| Crystal | Space group | Functional | Result |
|---|---|---|---|
| In1 Sc1 | Cmcm, No. 63 | r2SCAN | field gradient Vzz (Sc) -2.11 ×10²¹ V/m²; field gradient's asymmetry (Sc) 0.16; quadrupole coupling size (Sc) 11.2 MHz; highest NQR line (Sc) 2.40 MHz |
| Hg1 O10 V4 | C2/m, No. 12 | r2SCAN+U | spin polarisation of current 100 % |
| Na2Y2HfS6 | C2/m | r2SCAN | cohesive energy with spin-orbit coupling 5.13 eV/atom |
| Cl4 F2 Mn1 Rb2 | I4/mmm, No. 139 | r2SCAN+U+rVV10 | electrons per atom (filled shells, F 2p) 5.6; band centre from the valence band top (filled shells, F 2p) -3.14 eV |
| Mo1 N2 O1 Sr1 | P1, No. 1 | r2SCAN shifted to the HSE06 gap | calculated onset above band gap 0.13 eV; onset of direct absorption at 10 per μm 2.75 eV; direct absorption at 589 nm 5.3 per μm; efficiency of an ideal solar cell 0.5 μm thick by direct absorption 24.5 % |
| La3AsS2 | Immm | r2SCAN+rVV10 | states at the Fermi level 0.43 per eV per atom |
| Ag1 C2 Na2 O6 | P2$_{1}$/c, No. 14 | HSE06 | calculated least direct gap 1.92 eV |
| Al1 Te2 | C2/m, No. 12 | HSE06 | calculated least direct gap 1.00 eV; calculated band gap with spin-orbit coupling 0.88 eV; calculated least direct gap with spin-orbit coupling 0.98 eV |
| Br1 H2 Y1 | P-3m1, No. 164 | r2SCAN+rVV10 shifted to the HSE06 gap | calculated onset above band gap 0.32 eV; onset of direct absorption at 10 per μm 2.74 eV; direct absorption at 589 nm 0.00 per μm; efficiency of an ideal solar cell 0.5 μm thick by direct absorption 7.7 % |
| Hf1 Ru3 Ta2 | P4/mmm, No. 123 | r2SCAN | field gradient Vzz (Hf) -0.12 ×10²¹ V/m²; field gradient's asymmetry (Hf) 0.00; quadrupole coupling size (Hf) 9.93 MHz; highest NQR line (Hf) 2.13 MHz; field gradient Vzz (Ta) -0.46 ×10²¹ V/m²; field gradient's asymmetry (Ta) 0.00 |
| B1 C2 Sc2 | I4/mmm, No. 139 | r2SCAN | shear modulus 77.7 GPa; Young's modulus 198 GPa; Poisson ratio 0.28; density 3.50 g/cm³; hydrostatic bulk modulus 147 GPa; universal anisotropy index 3.4 |
| CaAg2F12 | P-4m2 | r2SCAN+rVV10 | field gradient Vzz (Ag) -4.06 ×10²¹ V/m²; field gradient's asymmetry (Ag) 0.40; field gradient Vzz (Ca) -0.45 ×10²¹ V/m²; field gradient's asymmetry (Ca) 0.00; quadrupole coupling size (Ca) 0.443 MHz; highest NQR line (Ca) 0.095 MHz |